Simulation summary

* Pb7S5Se2 [C2/m], substitutional bismuth on the lead site (BiPb) (site 1 of 4), on 1 of 21 sublattice sites: hybrid DFT (HSE06) (remark: doubtful: it includes the strain energy of another functional's geometry) ΔE_sub 1.17 eV
* Hg3Zn5Te8 [Cm], substitutional copper on the zinc site (CuZn) (site 3 of 4), on 1 of 10 sublattice sites: TM (remark: doubtful: it includes the strain energy of another functional's geometry) ΔE_sub 0.96 eV
* strontium orthostannate [Cmce], substitutional tellurium on the tin site (TeSn), on 1 of 4 sublattice sites: hybrid DFT (HSE06) (remark: doubtful: it includes the strain energy of another functional's geometry) ΔE_sub 3.38 eV
* Mn13Si3 [Pm-3m], substitutional vanadium on the manganese site (site 2 of 4), on 1 of 26 sublattice sites: PET-OMat-S (machine-learned potential) ΔE_sub -0.56 eV
* La2GaAl5 [Amm2], substitutional cadmium on the gallium site (CdGa), on 1 of 4 sublattice sites: DFT (r2SCAN) ΔE_sub 0.78 eV
* Ni6SnSe2 [Cm], substitutional bismuth on the tin site (BiSn), on 1 of 4 sublattice sites: SOGGA (remark: doubtful: it includes the strain energy of another functional's geometry) ΔE_sub 1.58 eV
* SrPd2Bi2 [P-1], substitutional magnesium on the bismuth site (MgBi) (5-fold site), on 1 of 12 sublattice sites: PET-OMAD-S (machine-learned potential) ΔE_sub 0.34 eV
* trigonal LN, substitutional iridium on the niobium site (IrNb), on 1 of 8 sublattice sites: r2SCAN+D3(BJ) ΔE_sub 8.44 eV
* IrNiSi4 [R-3m], Zn substituting for Si (4-fold site), 1 in 16: DFT (LDA) (remark: doubtful: it includes the strain energy of another functional's geometry) ΔE_sub 0.60 eV
* Ca3Pt6PdB2 [C2/m], substitutional gold on the platinum site (AuPt), on 1 of 18 sublattice sites: MS-B86bl (remark: doubtful: it includes the strain energy of another functional's geometry) ΔE_sub 0.79 eV
* MgSc2Al9 [P4/mmm], substitutional hafnium on the scandium site (HfSc), on 1 of 8 sublattice sites: DFT-PBEsol ΔE_sub 0.29 eV
* Y5ScN6 [C2/m], La substituting for Y (site 3 of 3), 1 in 15: PET-OMAD-S (machine-learned potential) ΔE_sub 2.31 eV
* Heusler MnCo2Si [Fm-3m], Rh substituting for Mn, 1 in 8: PET-OMat-S (machine-learned potential) ΔE_sub 1.31 eV
* PtAg2Cu3 [Pmmm], substitutional lithium on the silver site (LiAg), on 1 of 12 sublattice sites: PET-MAD-S 1.6 (machine-learned potential) ΔE_sub -0.94 eV
* Ti6PdIn [Pm-3], substitutional cobalt on the palladium site (CoPd), on 1 of 4 sublattice sites: DFT-PBEsol ΔE_sub 1.04 eV
* Hf2Sn [I4/mcm], substitutional germanium on the tin site (GeSn), on 1 of 8 sublattice sites: OFR2 ΔE_sub -1.01 eV